When the reaction O(surface) + 2 HF(g) → 2 F(surface) + H2O(g) on reconstructed bare β-Ga₂O₃(010) after substitution of F for O (5.1 O sites per nm², 2 F per site) (surface unit cell of 1.37 nm²) is calculated with HSE06//r²SCAN+rVV10 (remark: not checked against measurements; a rebuilt layer, which a real surface needn't reach), the average reaction energy from zero to this coverage is -1.92 eV and the mean reaction energy between 2.9 nm⁻² and this coverage is -1.88 eV.
When CCH₂OH(ads) on Co(0001) is calculated with rev-vdW-DF2 (remark: this method missed its lab check), the reaction energy to form it from the gases CH₄, H₂O and H₂ is 2.24 eV.
We ran PBEsol on HSE06 geometries on H at an interstitial site in α-GaN (charge 0, spin 1/2, about C3v symmetry, nucleus: Ga with 4 N at 1.94 to 1.96 Å, 3.8 Å from the atom with the most spin, mean of 3 alike) (remark: this charge is never the stable one) and found that its ⁶⁹Ga quadrupole coupling constant is 2.56 MHz and its Voronoi spin population of the atom is 0.003 electrons.
We ran HSE06-D3(BJ)//r²SCAN+rVV10 on the reaction Si-H* + SnCl4 → Si-Cl* + SnHCl3 on Si(110) covered by a monolayer of hydrogen (one atom bound to each uppermost Si) (1.25 nm² surface unit cell) (remark: not checked against measurements) and found that its reaction energy before product desorption, relative to the separated reactants is -0.64 eV, its ΔE, separated reactants → separated products is -0.25 eV and its energy required to desorb the gaseous product is 0.39 eV.
When w-Al₀.₅₇₄Mg₀.₂₁₃Zr₀.₂₁₃N with a 180° domain wall on (101̄0) (zigzag IDB* wall, 1 random configuration, cell size 216 sites) is calculated with LDA on r²SCAN+rVV10 geometries (remark: not checked against measurements), the wall energy is 172 mJ/m².
We ran binary-encounter-Bethe (BEB) theory on Hartree-Fock orbitals with an ωB97M-V threshold on gaseous EtNH2 (name: ethylamine) and found that its maximum total electron ionization cross section σ_max is 8.16 Å².
When gaseous SCl2 (name: sulfur dichloride) is calculated with ωB97X-D3(BJ), the S–Cl distance (center to ligand) is 2.007 Å and the angle between two S–Cl bonds is 103 °.
We ran r²SCAN+rVV10 on ZrCl₄ on hydroxyl-covered rutile SnO₂ (110) with μ1-OH and bridging OH densities of 4.7 and 4.7 nm⁻², respectively (undissociated, 0.78 molecules/nm²) and found that its E_def(surface) is 1.62 eV, its molecular deformation energy on adsorption is 1.67 eV, its interaction energy of the deformed adsorbate and surface is -5.14 eV, its change in nonlocal dispersion energy on adsorption is -0.45 eV, its ΔZPVE upon adsorption is 0.03 eV and its highest normal-mode wavenumber of the adsorbate in the harmonic approximation is 374 1/cm.
When the band of the antisymmetric C-H stretch of CH2 bonded to two C (mixed with the antisymmetric C-H stretch of CH3 bonded to C; one mode per cell) at the reacting site after the step O-H* + Si(nPr)(OMe)3 → O-Si(nPr)(OMe)2* + MeOH on OH-terminated α-cristobalite SiO₂(101) with 4.9 single Si-OH groups per nm² (1.6 nm² supercell) is calculated with r²SCAN+rVV10 (remark: not checked against measurements; the product may have lower forms), the out-of-plane IR intensity per cell is 2.2 km/mol.
We ran r2SCAN on polar orthorhombic (Pca21) ZrO2 with La on 6.25% of the cation sites and Nb on 6.25% of the cation sites ((001) film at -2% biaxial strain, one quasi-random Zr28La2Nb2O64 cell, single domain, axis 1 the long one and 3 along the polarization as counted from fluorite) (remark: not checked against measurements) and found that its piezoelectric tensor element e33 is -1.04 C/m2, its piezoelectric tensor element e31 is -1.24 C/m2, its piezoelectric tensor element e32 is -1.84 C/m2, its piezoelectric tensor element e15 is -0.09 C/m2 and its piezoelectric tensor element e24 is 1.00 C/m2.
When H2 adsorbed on Si₃N₄ (amorphous, 4.3 NH₂/nm² and 4.3 NH/nm²) with the adsorbate from Mo(cht)(CO)₃ → Mo(cht)(CO)₂* + CO (1.16 nm² surface unit cell) is calculated with r²SCAN+rVV10 (remark: one patch of a glass that a learned potential made; the slab has a lower form), the closest H···O contact, H of the molecule to O of the surface is 2.68 Å and the net QTAIM (Bader) charge of the adsorbed species is 0.00 e.
When the gas-phase dissociative ionization e⁻ + InMe(vinyl) → In(vinyl) + CH3⁺ + 2 e⁻ is calculated with PBE0-D3(BJ)//ωB97X-D3(BJ) (remark: not checked against measurements), the minimum energy thermochemically required for the reaction at 0 K is 11.08 eV.